DFT results

Fe₂Rh₃Cu (P-3m1), (10-10) facet, 7.2 Å thick
functional: DFT-PBEsol
remark: doubtful: the cells may differ in a second way, such as a distortion that only some of them made, so their differences needn't come from the stated change
average nearest-neighbor distance ⟨d_NN⟩: 2.504 angstrom
z_max − z_min of the slab's atomic positions: 5.420 angstrom
shortest interatomic contact: 2.470 angstrom

Co₃Zn₂Ge₂, slab cut parallel to the (0001) plane, around 13 Å in thickness, indices relative to the ordered structure's axes, outermost Zn exchanged for Ag
functional: DFT-PBEsol
average nearest-neighbor distance ⟨d_NN⟩: 2.412 angstrom
thickness between the outermost atoms: 11.83 angstrom
nearest-neighbour separation between a substitutional atom and the host film: 2.686 angstrom

beta-RbCrCl₃ (C2/m), (100) facet, 18.0 Å thick
functional: hybrid DFT (HSE06)
remark: not the ground state
average nearest-neighbor distance ⟨d_NN⟩: 2.583 angstrom
z_max − z_min of the slab's atomic positions: 16.38 angstrom
shortest interatomic contact: 2.372 angstrom

Ba₂Sr₆Ca (C2/m), (001) facet, 11.9 Å thick
functional: DFT (r2SCAN)
average nearest-neighbor distance ⟨d_NN⟩: 4.152 angstrom
z_max − z_min of the slab's atomic positions: 10.99 angstrom
shortest interatomic contact: 4.016 angstrom

Sn5Se6 (C2/m), (010) surface, 6.1 Å film
functional: DFT-PBEsol
average nearest-neighbor distance ⟨d_NN⟩: 2.776 angstrom
z_max − z_min of the slab's atomic positions: 3.945 angstrom
shortest interatomic contact: 2.688 angstrom

CsVCl₆ (C2/m), (010) facet, 6.9 Å thick
functional: hybrid DFT (HSE06)
average nearest-neighbor distance ⟨d_NN⟩: 2.399 angstrom
z_max − z_min of the slab's atomic positions: 6.880 angstrom
shortest interatomic contact: 2.202 angstrom

Y₂ScIn₂ (P4/mbm), (100) facet, 3.9 Å thick
functional: DFT (r2SCAN)
average nearest-neighbor distance ⟨d_NN⟩: 3.024 angstrom
z_max − z_min of the slab's atomic positions: 2.137 angstrom
shortest interatomic contact: 3.005 angstrom

TaVB3 (Cmcm), (001) surface, 9.1 Å film
functional: DFT (r2SCAN)
average nearest-neighbor distance ⟨d_NN⟩: 1.983 angstrom
z_max − z_min of the slab's atomic positions: 7.727 angstrom
shortest interatomic contact: 1.728 angstrom

Mn₅Co (P-62m), (10-10) facet, 11.1 Å thick
functional: DFT-PBEsol
remark: doubtful
average nearest-neighbor distance ⟨d_NN⟩: 2.381 angstrom
z_max − z_min of the slab's atomic positions: 10.02 angstrom
shortest interatomic contact: 2.354 angstrom

Zr2ZnAl (I4/mmm), (100) surface, 4.3 Å film
functional: DFT (r2SCAN)
average nearest-neighbor distance ⟨d_NN⟩: 2.785 angstrom
z_max − z_min of the slab's atomic positions: 2.271 angstrom
shortest interatomic contact: 2.771 angstrom

ordered W₀.₅Mo₀.₅Pt₂ (P4/mmm), (110) facet, 7.8 Å thick
functional: DFT (r2SCAN)
average nearest-neighbor distance ⟨d_NN⟩: 2.633 angstrom
z_max − z_min of the slab's atomic positions: 5.819 angstrom
shortest interatomic contact: 2.559 angstrom

dibarium nitride (R-3m), (10-11) facet, 13.4 Å thick
functional: DFT (r2SCAN)
average nearest-neighbor distance ⟨d_NN⟩: 2.646 angstrom
z_max − z_min of the slab's atomic positions: 11.84 angstrom
shortest interatomic contact: 2.569 angstrom

Ta2VFe3 (P63/mmc), (10-10) surface, 4.2 Å film
functional: DFT-PBEsol
average nearest-neighbor distance ⟨d_NN⟩: 2.463 angstrom
z_max − z_min of the slab's atomic positions: 2.840 angstrom
shortest interatomic contact: 2.315 angstrom

Pt₅Ni₄ (I4/mmm), (110) facet, 17.0 Å thick
functional: DFT (r2SCAN)
average nearest-neighbor distance ⟨d_NN⟩: 2.605 angstrom
z_max − z_min of the slab's atomic positions: 15.10 angstrom
shortest interatomic contact: 2.533 angstrom

BaAu₃Bi₃ (P6₃/m), (0001) facet, 12.0 Å thick
functional: DFT-PBEsol
average nearest-neighbor distance ⟨d_NN⟩: 2.871 angstrom
z_max − z_min of the slab's atomic positions: 9.902 angstrom
shortest interatomic contact: 2.732 angstrom

Al3B2As5 (I-4m2), (100) surface, 3.7 Å film
functional: DFT (r2SCAN)
average nearest-neighbor distance ⟨d_NN⟩: 2.181 angstrom
z_max − z_min of the slab's atomic positions: 3.823 angstrom
shortest interatomic contact: 1.948 angstrom

K₂PdS₂ (Cmc2₁), (010) facet, 5.7 Å thick
functional: hybrid DFT (HSE06)
average nearest-neighbor distance ⟨d_NN⟩: 2.709 angstrom
z_max − z_min of the slab's atomic positions: 4.870 angstrom
shortest interatomic contact: 2.372 angstrom

Ba₃ZnN₂O (P4/mmm), (110) facet, 11.5 Å thick
functional: hybrid DFT (HSE06)
average nearest-neighbor distance ⟨d_NN⟩: 2.255 angstrom
z_max − z_min of the slab's atomic positions: 8.709 angstrom
shortest interatomic contact: 1.829 angstrom

Sb4STe5 (Cm), sheet, 3 layers
functional: HSE06+D3
average nearest-neighbor distance ⟨d_NN⟩: 2.860 angstrom
thickness between the outermost atoms: 28.03 angstrom
average interlayer spacing: 10.27 angstrom

SrNi₄Ga₂ (I4/mcm), (101) facet, 13.1 Å thick
functional: DFT (r2SCAN)
average nearest-neighbor distance ⟨d_NN⟩: 2.456 angstrom
z_max − z_min of the slab's atomic positions: 12.33 angstrom
shortest interatomic contact: 2.281 angstrom

YLuO₃ (R3c), (11-20) facet, 5.7 Å thick
functional: hybrid DFT (HSE06)
average nearest-neighbor distance ⟨d_NN⟩: 2.174 angstrom
z_max − z_min of the slab's atomic positions: 4.598 angstrom
shortest interatomic contact: 2.102 angstrom

magnesium bismuthide, slab cut parallel to the (0001) plane, thickness ≈ 14 Å, Sb substituted for the outermost Bi
functional: DFT-PBEsol
average nearest-neighbor distance ⟨d_NN⟩: 2.864 angstrom
thickness between the outermost atoms: 14.00 angstrom
nearest-neighbour separation between a substitutional atom and the host film: 2.725 angstrom

Sn₂NiF₆ (P-3), (10-10) facet, 15.2 Å thick
functional: hybrid DFT (HSE06)
average nearest-neighbor distance ⟨d_NN⟩: 2.040 angstrom
z_max − z_min of the slab's atomic positions: 13.43 angstrom
shortest interatomic contact: 1.924 angstrom

ZnTeMoO6 (P21212), sheet, 2 layers
functional: HSE06+D3
average nearest-neighbor distance ⟨d_NN⟩: 1.832 angstrom
thickness between the outermost atoms: 16.62 angstrom
average interlayer spacing: 9.034 angstrom

Ti₃Ru₂Pt (P4/mmm), (101) facet, 5.9 Å thick
functional: DFT (r2SCAN)
average nearest-neighbor distance ⟨d_NN⟩: 2.486 angstrom
z_max − z_min of the slab's atomic positions: 4.489 angstrom
shortest interatomic contact: 2.420 angstrom

rock salt lead polonide, (110) facet, 11.6 Å thick
functional: DFT (r2SCAN)
average nearest-neighbor distance ⟨d_NN⟩: 3.220 angstrom
z_max − z_min of the slab's atomic positions: 9.463 angstrom
shortest interatomic contact: 3.158 angstrom

HfTiMnRh (P4mm), (110) facet, 6.5 Å thick
functional: DFT (r2SCAN)
remark: doubtful
average nearest-neighbor distance ⟨d_NN⟩: 2.624 angstrom
z_max − z_min of the slab's atomic positions: 4.745 angstrom
shortest interatomic contact: 2.542 angstrom

Nb₂VAu (P4/mmm), (110) facet, 11.4 Å thick
functional: DFT (r2SCAN)
average nearest-neighbor distance ⟨d_NN⟩: 2.658 angstrom
z_max − z_min of the slab's atomic positions: 9.134 angstrom
shortest interatomic contact: 2.535 angstrom

Ba₂In₂Bi₂P (C2/m), (010) facet, 6.5 Å thick
functional: DFT (r2SCAN)
average nearest-neighbor distance ⟨d_NN⟩: 2.845 angstrom
z_max − z_min of the slab's atomic positions: 4.386 angstrom
shortest interatomic contact: 2.469 angstrom

Mg₂Sc₃Ni₂, slab cut parallel to the (110) plane, around 11 Å in thickness, indices relative to the ordered structure's axes, outermost Mg exchanged for In
functional: DFT-PBEsol
average nearest-neighbor distance ⟨d_NN⟩: 2.618 angstrom
thickness between the outermost atoms: 9.618 angstrom
nearest-neighbour separation between a substitutional atom and the host film: 2.685 angstrom

BaZn₂Sb₂ (P4/nmm), (100) facet, 5.0 Å thick
functional: DFT (r2SCAN)
average nearest-neighbor distance ⟨d_NN⟩: 2.845 angstrom
z_max − z_min of the slab's atomic positions: 3.217 angstrom
shortest interatomic contact: 2.682 angstrom

LiBeN (P21/c), (001) surface, 11.8 Å film
functional: hybrid DFT (HSE06)
average nearest-neighbor distance ⟨d_NN⟩: 1.710 angstrom
z_max − z_min of the slab's atomic positions: 11.49 angstrom
shortest interatomic contact: 1.482 angstrom